UCu2Si2 [P4/nmm], neutral Cu-on-U antisite, 30-atom cell by HSE06 hybrid DFT => D(E) averaged from about 0.4 eV below to about 0.4 eV above E_F 0.274 states/eV per atom, degree of spin polarisation around E_F 5.55 %, net spin magnetisation per cell 10.84 μ_B, maximum site-projected spin moment 2.000 μ_B
Zr6MnSi2 [P31m], neutral Si vacancy (V_Si), cell size N_atoms = 27 by DFT-LDA => D(E) averaged from about 0.4 eV below to about 0.4 eV above E_F 1.108 states/eV per atom
D022 TaAl3 [I4/mmm], Ti replacing Al (Ti_Al) (site 1 of 2), doped with 6.67% titanium by HSE06 hybrid DFT => D(E) averaged from about 0.4 eV below to about 0.4 eV above E_F 0.193 states/eV per atom
TiNbPdZn [P4mm], neutral Pd vacancy, 32-atom cell by GGA-PBEsol => D(E) averaged from about 0.4 eV below to about 0.4 eV above E_F 0.847 states/eV per atom
Ag2Cu2Al3 [R3m], neutral Al vacancy (V_Al) (next to 6 Al and 6 Cu), cell size N_atoms = 28 by HSE06 hybrid DFT => D(E) averaged from about 0.4 eV below to about 0.4 eV above E_F 0.257 states/eV per atom
K2Mo3As3 [P-6m2], W replacing Mo (W_Mo) (site 2 of 2), 1 of 12 replaced by optB86b-vdW => D(E) averaged from about 0.4 eV below to about 0.4 eV above E_F 0.544 states/eV per atom
Zr5GaSn2 [I4/mcm] by BLYP => D(E) averaged from about 0.4 eV below to about 0.4 eV above E_F 0.988 states/eV per atom
MgCu6Al [P-6m2] by r2SCAN+SOC => D(E) averaged from about 0.4 eV below to about 0.4 eV above E_F 0.288 states/eV per atom